Computed values

Calculations on an O atom (bonded to 3 Al at 1.75 to 2.02 Å; 2.8 Å from the defect's centre; 3.1 Å into the amorphous Al2O3 from the interface) at an O vacancy (charge 0; 2.0 Å into the amorphous Al2O3 from the interface) in a stack of amorphous InGaZnO4 with an amorphous Al2O3 overlayer with PBEsol ΔSCF on HSE06 geometries (remark: atoms' shifts narrowly missed their lab check; one small model of the interface; includes a wider rearrangement of the stack; the band offset between the layers probably has the wrong sign; not converged with the cell's size) yield an O 1s XPS peak shift toward higher binding energy from the average position inside the amorphous InGaZnO4 before the defect is introduced of 0.57 eV and an oxygen 1s chemical shift excluding final-state screening, referred to the average photoemission line inside the amorphous InGaZnO4 film without the defect of -0.56 eV.